Calculated properties

Calculations on a stack of amorphous Al2O3 on β-Ga2O3(-201) (at interface 1) with HISS (remark: one small model of the interface; the same calculation in HSE06 missed its lab check) yield a valence band offset (VBM of β-Ga2O3 less that of amorphous Al2O3) of -0.74 eV and a conduction band offset (CBM of amorphous Al2O3 less that of β-Ga2O3) of 1.90 eV. With rev-vdW-DF2, we obtain for monolayer MoS2 on a polar monolayer of CuInP2S6 (2×2 on 1×1 cells, the polar layer strained to fit, the polar layer's dipole towards MoS2, which lies on its side with the Cu) (remark: not checked against measurements) a VB offset (positive when the MoS2 edge lies above the polar layer's) of 0.063 eV, a top of the MoS2 valence band referred to the vacuum level under the polar layer of -6.528 eV, an energy of the MoS2 conduction band minimum minus that of the polar layer of 0.449 eV and a conduction-band minimum (CBM) energy of MoS2, with the vacuum level below the polar layer set to zero of -4.770 eV.